Relaxed structures from a DFT study of Si on Hf's site near the interface of HfO2/SiO2 on Si(001)

They can include metastable forms and reference structures, such as a clean host or a free molecule. Learned potentials proposed many of the starting structures, and made any amorphous part.

A periodic cell (H4Hf32O130Si123), relaxed in r2SCAN:
289
Lattice="10.8885 0 0 0 10.8885 0 1.0762 -0.3654 37.9438" pbc="T T T"
O 2.872 2.71 0.17
O 8.338 8.117 0.177
Si 9.492 9.264 0.233
Si 4.05 3.837 0.308
Si 2.024 7.029 0.328
Si 4.116 9.376 0.396
Si 1.603 1.723 0.451
Si 7.231 6.967 0.484
Si 7.543 1.812 0.569
Si 9.213 3.589 0.604
Si 0.27 8.137 1.514
Si 2.848 0.036 1.614
Si 8.515 0.019 1.694
Si 5.701 2.775 1.662
Si 3.043 5.464 1.707
Si 5.654 8.192 1.722
Si 8.333 5.389 1.798
Si 0.12 2.774 1.871
Si 4.295 1.368 2.974
Si 9.812 6.799 2.988
Si 1.548 9.517 2.989
Si 7.058 9.574 3.026
Si 1.584 4.166 3.073
Si 4.362 6.806 3.114
Si 9.8 1.293 3.192
Si 6.95 4.106 3.159
Si 5.657 0.023 4.378
Si 2.953 2.739 4.37
Si 8.369 2.707 4.44
Si 0.237 5.497 4.44
Si 2.935 8.188 4.38
Si 8.427 8.172 4.356
Si 5.664 5.472 4.526
Si 0.279 10.834 4.484
Si 1.628 1.373 5.78
Si 7.002 1.364 5.78
Si 4.273 4.085 5.797
Si 9.756 4.094 5.771
Si 1.592 6.85 5.783
Si 7.08 6.842 5.795
Si 4.309 9.543 5.757
Si 9.755 9.502 5.79
Si 8.385 0.001 7.111
Si 0.238 2.731 7.127
Si 5.658 2.735 7.135
Si 2.934 5.475 7.133
Si 5.686 8.194 7.133
Si 2.975 0.022 7.154
Si 8.414 5.455 7.157
Si 0.228 8.166 7.16
Si 4.335 1.386 8.521
Si 9.739 1.367 8.475
Si 1.584 4.119 8.489
Si 7.021 4.089 8.495
Si 4.318 6.814 8.491
Si 9.765 6.813 8.534
Si 1.593 9.535 8.497
Si 7.05 9.552 8.502
Si 11.081 -0.014 9.83
Si 2.977 2.791 9.836
Si 5.716 0.033 9.866
Si 8.37 2.715 9.851
Si 11.121 5.45 9.882
Si 5.673 5.453 9.862
Si 2.974 8.188 9.856
Si 8.391 8.184 9.877
Si 1.585 1.388 11.075
Si 9.705 4.094 11.195
Si 1.607 6.828 11.218
Si 7.012 6.825 11.226
Si 4.377 9.547 11.199
Si 7.049 1.366 11.287
Si 4.339 4.114 11.274
Si 9.729 9.544 11.269
Si 2.992 0.097 12.407
Si 11.082 2.666 12.431
Si 2.987 5.525 12.608
Si 8.365 5.473 12.58
Si 5.704 8.195 12.635
Si 11.134 8.182 12.584
Si 8.352 -0.031 12.698
Si 5.7 2.738 12.66
Si 1.549 4.05 13.71
Si 1.692 9.618 13.751
Si 4.302 1.325 13.94
Si 9.806 1.337 13.927
Si 9.758 6.826 13.944
Si 7.036 4.132 14.029
Si 4.274 6.935 14.051
Si 7.028 9.492 14.165
Si 2.64 2.53 15.071
Si 10.962 5.188 15.081
Si 0.576 0.196 15.165
Si 8.748 2.977 15.192
Si 3.303 8.793 15.231
Si 5.121 10.415 15.249
Si 5.873 5.78 15.307
Si 8.267 7.856 15.477
O 1.589 1.399 15.618
O 9.866 4.09 15.684
O 7.083 6.774 15.775
H 0.867 5.809 16.164
O 3.056 3.362 16.404
O 8.191 2.197 16.516
O 11.207 10.255 16.561
H 5.394 -0.043 16.651
O 5.121 5.423 16.708
O 2.52 8.689 16.703
O 8.931 8.105 16.97
Si 1.3 9.389 17.542
O 6.483 3.566 17.882
Si 7.87 2.736 18.009
Si 2.606 3.403 17.958
O 10.063 5.929 18.001
O 1.083 3.993 18.107
Si 5.324 4.669 18.112
Si 9.822 7.518 18.206
O 11.258 8.258 18.227
O 9.232 3.496 18.493
O 2.724 1.916 18.555
O 3.837 4.243 18.631
Si 10.511 4.507 18.661
O 1.949 10.303 18.705
O 7.475 1.537 18.985
O 5.961 5.601 19.276
Si 2.097 0.804 19.532
O 9.067 7.756 19.651
O 0.619 1.388 19.91
O 6.772 10.069 19.904
Si 7.619 0.54 20.236
O 10.694 4.743 20.242
O 9.226 0.269 20.371
Si 6.337 5.182 20.803
O 2.954 0.591 20.874
Si 10.434 1.076 21.052
O 7.778 4.522 21.096
Hf 6.034 8.784 21.18
Si 9.21 7.995 21.252
O 5.178 4.179 21.367
O 3.154 5.806 21.525
O 6.341 6.648 21.513
O 7.203 1.166 21.652
O 10.297 9.013 21.706
Hf 9.666 4.47 21.834
O 4.171 8.245 21.848
O 9.977 2.423 21.916
O 7.83 8.525 22.02
O 2.694 3.187 22.064
Si 3.748 4.391 22.064
O 9.329 6.577 22.093
O 1.565 7.85 22.056
O 11.119 0.352 22.335
Si 2.984 7.223 22.272
O 5.558 10.17 22.502
Hf 3.056 1.149 22.783
Hf 0.722 9.318 23.138
O 11.216 4.839 23.166
O 4.854 1.885 23.258
Hf 7.553 6.64 23.319
O 2.654 10.044 23.354
Hf 6.497 0.906 23.487
O 3.716 4.648 23.715
O 6.419 4.999 23.735
O 1.505 1.923 23.795
O 3.309 7.196 23.943
Hf 10.356 1.621 23.967
O 8.778 4.925 24.009
Hf 4.484 9.136 23.978
O 8.307 2.097 24.079
O 5.868 7.58 24.071
Hf 1.792 3.885 24.213
O 11.449 7.882 24.609
Hf 10.384 6.091 24.705
O 10.591 -0.198 24.753
O 8.715 7.53 24.753
Hf 4.925 5.885 24.858
O 6.09 10.202 24.859
Hf 7.339 3.69 25.067
O 3.594 0.707 25.236
O 10.879 3.131 25.296
O 1.325 5.554 25.46
O 6.417 1.739 25.585
O 5.388 4.04 25.705
O 3.644 8.853 25.863
O 2.601 3.175 25.986
Hf 2.136 7.369 25.98
Hf 4.449 2.335 26.217
O 6.764 6.237 26.263
O 3.764 6.136 26.442
O 8.555 9.817 26.514
O 9.743 6.03 26.59
Hf 6.682 -0.198 26.712
Hf 8.338 7.723 26.73
O 1.222 9.139 26.84
Hf 2.975 10.497 26.813
Hf 10.469 10.498 26.816
O 1.377 0.821 26.916
O 9.817 1.504 27.101
O 7.58 3.973 27.145
Hf 0.814 2.75 27.17
O 4.776 0.533 27.476
O 6.458 8.801 27.555
Si 6.817 5.379 27.675
O 2.018 6.907 28.045
O 9.961 7.962 27.998
O 7.251 1.061 28.207
O 4.558 3.068 28.172
O 10.229 3.935 28.181
O 2.038 3.903 28.367
Hf 3.445 5.334 28.352
Hf 8.713 2.532 28.456
O 5.477 5.672 28.529
O 7.969 6.238 28.494
Hf 9.934 5.879 28.725
O 2.81 9.667 28.79
Hf 0.896 8.501 28.916
O 10.625 10.309 28.906
Hf 5.583 1.739 29.31
O 0.946 1.863 29.376
Hf 5.801 8.611 29.455
O 7.143 3.226 29.569
O 5.426 10.488 29.903
O 3.668 1.358 30.023
O 11.075 6.942 30.065
Hf 2.407 2.954 30.16
O 9.303 1.879 30.275
O 3.155 5.067 30.311
O 7.411 8.275 30.377
Hf 10.879 0.512 30.574
Hf 3.382 10.272 30.56
O 9.469 4.683 30.711
O 4.33 8.367 30.808
O 1.127 9.336 30.832
O 5.765 2.427 31.36
Hf 7.855 3.19 31.447
O 1.055 3.778 31.493
O 1.877 0.792 31.707
Si 10.552 4.521 31.892
Si 7.738 8.372 31.963
O 3.413 3.319 32.116
O 7.073 4.884 32.126
Hf 11.205 7.865 32.099
O 9.874 -0.006 32.249
O 2.401 7.193 32.226
O 9.203 7.807 32.172
Hf 2.514 5.172 32.386
O 7.457 9.889 32.412
O 7.828 1.637 32.649
Si 4.744 2.559 32.603
O 11.221 5.825 32.572
O 6.504 7.541 32.721
O 3.218 9.793 32.73
O 4.722 5.911 32.946
Hf 4.074 7.91 32.938
Si 8.432 0.186 32.958
O 9.824 3.564 33.026
Si 2.707 0.419 33.077
O 4.189 1.104 33.06
Si 6.367 5.902 33.114
O 5.381 3.325 33.896
O 11.213 8.694 33.897
O 1.887 0.694 34.409
O 2.421 5.183 34.352
O 7.173 5.844 34.53
O 8.319 0.052 34.587
Si 10.003 3.432 34.695
O 3.416 7.586 34.781
O 11.512 2.858 35.078
O 8.788 2.525 35.221
O 9.651 4.912 35.231
O 9.262 7.462 35.221
Si 10.766 8.121 35.335
O 3.468 2.502 35.392
Si 5.096 2.772 35.415
Si 2.439 6.418 35.397
O 6.212 1.561 35.521
Si 1.939 1.916 35.489
Si 8.498 6.051 35.462
Si 7.83 1.251 35.558
O 11.825 6.954 35.698
O 5.441 3.782 36.648
O 10.829 9.204 36.575
O 2.881 5.866 36.865
O 1.835 1.257 36.966
O 7.906 5.97 36.972
O 8.18 0.816 37.063
H 5.84 9.596 37.135
H 10.768 3.648 37.216
O 4.119 7.871 37.847

A periodic cell (H4Hf32O130Si123), relaxed in r2SCAN:
289
Lattice="10.8885 0 0 0 10.8885 0 1.0762 -0.3654 37.9438" pbc="T T T"
O 2.88 2.702 0.093
O 8.349 8.097 0.172
Si 9.501 9.244 0.25
Si 4.06 3.824 0.256
Si 2.053 7.028 0.323
Si 1.625 1.692 0.359
Si 4.145 9.373 0.398
Si 7.54 1.773 0.549
Si 7.248 6.941 0.477
Si 9.208 3.552 0.572
Si 0.282 8.112 1.512
Si 2.856 0.029 1.591
Si 5.699 2.754 1.629
Si 8.512 -0.006 1.696
Si 3.054 5.438 1.684
Si 5.665 8.164 1.715
Si 0.134 2.729 1.803
Si 8.346 5.356 1.783
Si 4.294 1.357 2.959
Si 1.582 4.13 3.035
Si 9.818 6.771 2.981
Si 1.557 9.505 2.975
Si 7.058 9.547 3.026
Si 6.95 4.079 3.138
Si 4.364 6.779 3.102
Si 9.811 1.277 3.169
Si 5.65 0.002 4.367
Si 2.946 2.719 4.357
Si 8.371 2.683 4.424
Si 0.239 5.46 4.422
Si 8.427 8.143 4.352
Si 2.935 8.165 4.368
Si 5.664 5.444 4.514
Si 0.278 10.813 4.472
Si 6.998 1.342 5.77
Si 1.622 1.353 5.773
Si 4.265 4.063 5.788
Si 9.749 4.072 5.764
Si 1.586 6.823 5.769
Si 7.073 6.817 5.79
Si 4.301 9.522 5.752
Si 9.751 9.481 5.782
Si 8.375 -0.024 7.108
Si 0.226 2.707 7.125
Si 5.647 2.71 7.129
Si 2.924 5.452 7.129
Si 5.675 8.171 7.13
Si 2.963 -0.001 7.15
Si 8.404 5.43 7.155
Si 0.218 8.139 7.153
Si 9.724 1.344 8.476
Si 4.319 1.365 8.521
Si 1.569 4.098 8.49
Si 7.005 4.066 8.494
Si 4.303 6.794 8.492
Si 9.75 6.793 8.534
Si 1.577 9.513 8.495
Si 7.035 9.53 8.503
Si 11.061 -0.038 9.834
Si 2.955 2.767 9.843
Si 5.697 0.011 9.869
Si 8.35 2.692 9.854
Si 5.652 5.429 9.866
Si 11.099 5.426 9.886
Si 2.954 8.166 9.858
Si 8.371 8.159 9.884
Si 1.556 1.369 11.088
Si 9.679 4.073 11.205
Si 1.583 6.808 11.222
Si 6.988 6.8 11.235
Si 4.351 9.529 11.203
Si 7.025 1.347 11.295
Si 4.316 4.092 11.283
Si 9.706 9.523 11.278
Si 2.964 0.077 12.418
Si 11.046 2.643 12.452
Si 8.334 5.444 12.598
Si 2.957 5.502 12.616
Si 5.673 8.172 12.639
Si 11.107 8.157 12.593
Si 8.325 -0.05 12.71
Si 5.674 2.717 12.674
Si 1.513 4.033 13.726
Si 1.659 9.601 13.761
Si 4.269 1.309 13.956
Si 9.762 1.321 13.96
Si 9.726 6.805 13.955
Si 7.001 4.107 14.061
Si 4.239 6.918 14.057
Si 6.991 9.472 14.168
Si 2.608 2.519 15.092
Si 10.921 5.166 15.102
Si 0.544 0.18 15.178
Si 3.262 8.771 15.248
Si 8.7 2.95 15.251
Si 5.83 5.767 15.327
Si 5.085 10.393 15.26
Si 8.23 7.842 15.483
O 1.56 1.381 15.627
O 9.829 4.068 15.71
O 7.051 6.755 15.777
H 0.825 5.791 16.184
O 3.011 3.357 16.424
O 8.147 2.192 16.592
O 11.174 10.242 16.573
H 5.369 -0.066 16.66
O 5.066 5.441 16.727
O 2.469 8.66 16.714
O 8.889 8.108 16.971
Si 1.258 9.371 17.56
O 6.471 3.64 17.907
Si 2.565 3.417 17.981
O 10.001 5.935 18.025
Si 7.822 2.763 18.081
O 1.046 4.016 18.131
Si 5.287 4.716 18.149
Si 9.756 7.526 18.23
O 11.199 8.261 18.254
O 9.212 3.488 18.546
O 2.653 1.927 18.578
O 3.804 4.246 18.651
Si 10.475 4.526 18.699
O 1.926 10.293 18.709
O 7.353 1.61 19.093
O 5.899 5.673 19.301
Si 2.041 0.795 19.537
O 8.97 7.78 19.654
O 11.438 1.326 19.927
O 6.614 10.154 20.09
O 10.678 4.785 20.271
O 9.098 0.32 20.429
Si 7.494 0.617 20.354
Si 6.342 5.269 20.818
O 2.918 0.617 20.878
O 7.775 4.558 21.018
Si 10.351 1.085 21.073
Si 9.159 8.03 21.254
O 5.199 4.227 21.366
Hf 5.979 8.862 21.422
O 6.384 6.732 21.537
O 3.196 5.87 21.582
O 10.338 8.994 21.592
O 7.123 1.243 21.793
Hf 9.607 4.519 21.845
O 4.087 8.337 21.829
O 9.972 2.467 21.917
O 2.79 3.205 22.122
Si 3.799 4.458 22.103
O 9.268 6.615 22.098
O 7.857 8.629 22.116
O 1.497 7.765 22.172
Si 2.976 7.282 22.34
O 10.973 0.333 22.369
O 5.421 10.336 22.725
Hf 3.088 1.103 22.78
Hf 11.527 9.296 23.142
O 11.232 4.86 23.162
O 2.535 10.029 23.295
Hf 7.548 6.732 23.44
O 4.84 1.965 23.602
O 6.388 5.048 23.615
Hf 6.586 0.953 23.69
O 1.521 1.885 23.716
O 3.716 4.731 23.75
Hf 10.337 1.64 23.961
O 8.802 4.995 23.997
O 3.328 7.305 24.03
O 5.83 7.775 23.984
O 8.366 2.189 24.105
Hf 1.812 3.879 24.143
Hf 4.378 9.294 24.18
Hf 10.451 6.098 24.705
O 8.904 7.654 24.717
O 11.513 7.893 24.69
O 10.512 -0.202 24.761
Hf 4.987 5.971 24.868
O 3.591 0.398 25.108
Hf 7.339 3.894 25.114
O 6.092 10.274 25.138
O 10.958 3.137 25.28
O 1.386 5.536 25.488
O 6.533 1.857 25.622
O 5.367 4.085 25.645
Hf 4.516 2.254 25.7
O 6.966 6.192 25.761
O 2.657 3.079 25.881
Hf 2.156 7.373 26.041
O 3.669 8.86 26.096
O 3.844 6.169 26.511
O 9.733 5.97 26.581
Hf 8.291 7.543 26.62
O 8.492 9.842 26.677
Hf 10.418 10.483 26.788
O 1.357 0.827 26.854
O 1.197 9.157 26.909
Hf 2.941 10.559 26.913
Hf 6.619 10.496 27.049
O 9.855 1.537 27.073
Hf 0.919 2.767 27.122
O 7.595 3.955 27.186
O 4.615 0.995 27.405
O 6.537 8.465 27.428
O 9.899 7.882 28.043
O 1.994 6.893 28.104
O 5.174 3.768 28.243
O 10.368 3.967 28.192
O 7.226 1.192 28.288
O 2.385 3.67 28.322
Hf 8.824 2.582 28.367
Si 6.676 4.812 28.384
Hf 3.45 5.377 28.39
O 7.852 6.079 28.536
Hf 9.875 5.884 28.749
O 5.476 6.015 28.818
O 2.662 9.766 28.91
O 10.557 10.34 28.873
Hf 11.659 8.507 28.966
Hf 5.61 2.051 29.12
O 5.511 10.094 29.121
Hf 6.008 7.98 29.3
O 0.904 1.885 29.358
O 7.272 3.683 29.526
O 3.882 1.413 29.934
O 11.038 6.911 30.109
O 9.211 1.958 30.246
Hf 2.389 2.863 30.228
O 3.083 5.039 30.321
Hf 3.885 10.204 30.308
O 7.56 8.175 30.373
Hf 10.898 0.478 30.572
O 9.536 4.706 30.743
O 4.591 8.308 30.739
O 11.682 9.36 30.886
O 5.885 2.554 31.21
Hf 7.976 3.258 31.477
O 1.922 0.937 31.567
O 1.093 3.756 31.562
Si 10.607 4.532 31.926
Si 7.756 8.419 31.956
O 3.506 3.335 32.095
O 7.138 4.967 32.095
Hf 11.174 7.862 32.146
O 2.446 7.214 32.156
O 9.859 0.154 32.261
O 9.195 7.864 32.316
O 7.452 9.975 32.26
Hf 2.561 5.184 32.383
O 3.322 9.837 32.435
Si 4.874 2.592 32.501
O 11.271 5.814 32.631
O 7.767 1.712 32.678
O 6.524 7.613 32.749
O 4.341 1.094 32.848
Si 8.393 0.253 32.919
Si 2.822 0.459 32.851
O 4.774 5.943 32.906
Hf 4.103 7.936 32.881
O 9.807 3.56 33.009
Si 6.418 5.959 33.105
O 5.486 3.317 33.827
O 11.268 8.72 33.929
O 2.049 0.68 34.233
O 2.504 5.212 34.347
O 8.264 0.017 34.534
O 7.224 5.861 34.516
Si 10.041 3.385 34.683
O 3.458 7.633 34.729
O 11.564 2.798 34.982
O 8.847 2.457 35.21
O 9.684 4.866 35.22
O 9.333 7.43 35.237
O 3.528 2.502 35.279
Si 5.148 2.779 35.35
Si 2.019 1.864 35.362
Si 2.509 6.451 35.383
Si 10.818 8.124 35.355
Si 7.843 1.213 35.541
O 6.237 1.557 35.496
Si 8.551 6.029 35.459
O 11.895 6.97 35.704
O 5.464 3.784 36.595
O 10.854 9.201 36.597
O 1.913 1.198 36.838
O 2.959 5.885 36.839
O 8.188 0.762 37.04
O 7.942 5.938 36.96
H 5.875 9.587 37.136
H 10.754 3.599 37.173
O 4.134 7.882 37.849

A periodic cell (H4Hf32O130Si123), relaxed in HSE06:
289
Lattice="10.8885 0 0 0 10.8885 0 1.0762 -0.3654 37.9438" pbc="T T T"
O 2.864 2.717 0.213
Si 4.045 3.837 0.344
O 8.33 8.104 0.26
Si 9.475 9.254 0.309
Si 2.022 7.043 0.381
Si 4.114 9.388 0.447
Si 1.599 1.727 0.477
Si 7.211 6.966 0.55
Si 7.53 1.79 0.575
Si 9.189 3.576 0.645
Si 2.839 0.046 1.648
Si 0.264 8.136 1.566
Si 8.496 0.018 1.736
Si 5.696 2.764 1.68
Si 3.038 5.464 1.742
Si 8.321 5.379 1.839
Si 5.641 8.2 1.775
Si 0.107 2.77 1.896
Si 4.287 1.373 3.001
Si 9.804 6.792 3.021
Si 1.542 9.524 3.021
Si 1.573 4.166 3.095
Si 4.353 6.804 3.15
Si 7.047 9.578 3.069
Si 9.791 1.292 3.218
Si 6.938 4.094 3.184
Si 5.646 0.029 4.404
Si 2.945 2.744 4.389
Si 2.928 8.191 4.404
Si 8.422 8.171 4.382
Si 8.363 2.706 4.46
Si 0.231 5.495 4.464
Si 5.658 5.467 4.548
Si 0.272 10.836 4.507
Si 1.622 1.377 5.795
Si 6.995 1.368 5.797
Si 4.264 4.086 5.813
Si 9.748 4.095 5.786
Si 7.074 6.84 5.811
Si 1.585 6.853 5.797
Si 4.301 9.545 5.776
Si 9.751 9.503 5.807
Si 8.382 0.007 7.119
Si 0.232 2.735 7.136
Si 5.652 2.738 7.144
Si 2.93 5.483 7.141
Si 5.681 8.197 7.142
Si 2.969 0.026 7.163
Si 8.411 5.457 7.168
Si 0.224 8.169 7.17
Si 4.332 1.386 8.524
Si 9.734 1.373 8.479
Si 1.581 4.126 8.486
Si 7.013 4.093 8.497
Si 4.314 6.821 8.497
Si 9.764 6.818 8.536
Si 1.589 9.54 8.501
Si 7.049 9.556 8.5
Si 11.075 -0.01 9.825
Si 8.362 2.723 9.848
Si 2.976 2.8 9.825
Si 5.719 0.034 9.861
Si 5.671 5.46 9.86
Si 11.123 5.457 9.876
Si 2.974 8.198 9.858
Si 8.389 8.191 9.869
Si 1.583 1.398 11.054
Si 9.7 4.111 11.178
Si 1.606 6.837 11.21
Si 7.014 6.836 11.213
Si 4.386 9.549 11.195
Si 7.045 1.369 11.28
Si 4.337 4.117 11.26
Si 9.723 9.55 11.259
Si 3.005 0.12 12.374
Si 11.069 2.673 12.396
Si 5.697 2.746 12.643
Si 2.992 5.531 12.587
Si 8.376 5.5 12.564
Si 5.714 8.194 12.631
Si 11.129 8.192 12.567
Si 8.346 -0.029 12.687
Si 1.533 4.063 13.661
Si 1.709 9.631 13.694
Si 4.299 1.339 13.925
Si 9.806 1.344 13.895
Si 9.756 6.854 13.947
Si 7.049 4.145 13.986
Si 4.294 6.915 14.036
Si 7.029 9.496 14.161
Si 2.621 2.553 15.024
Si 10.958 5.197 15.047
Si 0.59 0.204 15.101
Si 8.747 2.99 15.151
Si 3.31 8.777 15.16
Si 5.109 10.415 15.217
Si 5.904 5.766 15.298
Si 8.268 7.877 15.504
O 1.583 1.414 15.573
O 9.861 4.1 15.639
O 7.09 6.784 15.76
H 0.853 5.799 16.147
O 3 3.451 16.326
O 8.165 2.23 16.473
O 11.205 10.227 16.469
H 5.37 -0.058 16.624
O 2.497 8.625 16.602
O 5.219 5.335 16.706
O 8.896 8.121 17.017
Si 1.306 9.358 17.436
Si 2.583 3.46 17.884
Si 7.9 2.706 17.992
O 6.458 3.442 17.995
O 10.046 5.968 18.033
O 1.078 4.064 18.098
Si 5.351 4.613 18.13
Si 9.826 7.556 18.238
O 11.267 8.273 18.18
O 2.653 1.943 18.395
O 9.23 3.53 18.439
O 1.989 10.301 18.546
O 3.837 4.224 18.592
Si 10.498 4.537 18.652
O 7.688 1.445 18.945
Si 2.073 0.8 19.346
O 5.98 5.548 19.293
O 9.178 7.821 19.73
O 0.574 1.302 19.767
O 6.845 10.009 19.829
Si 7.66 0.469 20.212
O 10.649 4.71 20.241
O 4.137 8.148 20.429
O 9.232 0.165 20.554
O 2.986 0.651 20.661
Si 6.291 5.179 20.84
Si 10.521 0.995 21.021
Hf 5.925 8.751 21.007
O 7.719 4.496 21.145
O 3.011 5.877 21.29
Si 9.179 7.976 21.349
O 5.1 4.233 21.424
Si 3.154 7.492 21.529
O 7.047 1.122 21.553
O 6.233 6.63 21.572
O 1.747 8.222 21.672
Hf 9.625 4.401 21.826
O 10.082 2.34 21.887
Si 3.666 4.613 22.04
O 7.742 8.437 22.001
O 10.198 8.936 22.047
O 9.299 6.511 22.121
O 11.4 0.285 22.196
O 2.765 3.281 22.165
O 5.38 10.026 22.42
Hf 2.952 1.114 22.559
O 3.87 7.691 22.993
O 11.187 4.757 23.136
Hf 0.891 9.26 23.118
Hf 7.489 6.642 23.331
Hf 6.518 0.777 23.426
O 2.787 10.214 23.548
O 4.642 1.518 23.671
O 1.543 1.887 23.71
O 3.613 4.986 23.677
O 6.431 4.957 23.749
Hf 10.434 1.579 23.946
O 8.356 2.013 23.931
O 8.785 4.833 23.988
Hf 4.577 9.13 24.135
Hf 1.816 3.853 24.16
O 5.907 7.487 24.387
O 11.58 7.745 24.505
Hf 10.349 6.033 24.64
O 10.697 -0.231 24.706
O 6.465 10.064 24.651
O 8.713 7.419 24.777
Hf 7.425 3.57 24.983
Hf 5.011 5.753 25.017
O 10.97 3 25.289
O 1.256 5.4 25.442
O 6.556 1.607 25.463
O 5.453 3.861 25.629
O 2.704 2.985 25.821
O 3.36 8.614 25.765
Hf 4.525 2.131 25.914
Hf 1.931 7.15 26.157
O 4.605 0.001 26.356
O 3.626 6.041 26.43
O 6.78 6.036 26.367
O 8.654 9.707 26.448
O 9.837 6.052 26.59
Hf 6.787 10.582 26.615
O 1.618 0.692 26.809
Hf 8.322 7.585 26.772
Hf 10.492 10.453 26.761
O 7.748 3.751 27.024
O 1.101 8.993 26.952
O 9.989 1.45 27.069
Hf 2.882 10.129 27.075
Hf 1.022 2.679 27.209
O 6.589 8.749 27.512
Si 6.901 5.042 27.687
O 4.789 2.252 27.821
O 7.333 0.955 28.123
O 1.652 6.736 28.109
O 10.375 3.859 28.18
O 9.792 7.859 28.187
O 2.352 3.791 28.319
Hf 8.852 2.423 28.424
O 5.473 4.866 28.361
Hf 3.582 5.598 28.528
O 7.993 5.933 28.527
Hf 10.002 5.792 28.77
O 4.353 7.361 28.894
O 10.58 10.306 28.858
O 2.63 9.691 29.009
Hf 11.576 8.455 29.054
O 1.039 1.811 29.3
Hf 5.751 1.703 29.368
Hf 5.757 8.561 29.405
O 5.28 10.55 29.413
O 7.287 3.164 29.538
O 3.808 1.504 30.127
Hf 2.419 2.985 30.198
O 10.999 6.881 30.203
O 9.375 1.83 30.256
O 3.118 5.023 30.389
O 7.323 8.035 30.413
Hf 10.897 0.477 30.579
Hf 3.494 10.426 30.643
O 9.513 4.636 30.767
O 11.719 9.334 30.92
O 4.657 8.87 31.174
O 5.812 2.536 31.389
Hf 7.889 3.264 31.466
O 1.066 3.768 31.541
O 1.889 0.847 31.662
Si 7.694 8.357 31.944
Si 10.589 4.515 31.963
O 3.417 3.346 32.199
O 7.085 4.942 32.176
O 2.455 7.239 32.193
O 9.165 7.836 32.245
Hf 11.139 7.857 32.212
O 7.498 9.938 32.235
O 9.912 0.071 32.293
Hf 2.548 5.215 32.444
O 7.851 1.67 32.601
Si 4.757 2.576 32.614
O 11.257 5.811 32.653
O 3.025 9.827 32.786
Si 8.432 0.209 32.911
O 6.527 7.604 32.865
O 4.184 1.078 32.971
O 4.728 5.984 32.98
Hf 4.063 8 33.006
Si 2.651 0.474 33.083
O 9.832 3.587 33.093
Si 6.372 5.959 33.172
O 5.392 3.293 33.931
O 11.175 8.691 33.998
O 1.839 0.814 34.391
O 2.453 5.248 34.407
O 8.226 0.037 34.532
O 7.145 5.834 34.601
Si 9.992 3.437 34.757
O 3.393 7.663 34.856
O 8.807 2.468 35.228
O 11.512 2.925 35.162
O 9.591 4.889 35.322
O 9.248 7.44 35.312
O 3.478 2.506 35.421
Si 10.743 8.109 35.427
Si 1.935 1.97 35.529
Si 5.104 2.767 35.453
Si 8.459 6.045 35.54
Si 2.447 6.471 35.458
Si 7.821 1.218 35.562
O 6.209 1.553 35.565
O 11.82 6.959 35.779
O 5.443 3.772 36.687
O 10.804 9.198 36.657
O 2.893 5.896 36.914
O 1.846 1.267 36.984
O 7.861 5.98 37.045
O 8.194 0.782 37.063
H 5.838 9.599 37.182
H 10.744 3.646 37.264
O 4.111 7.889 37.917
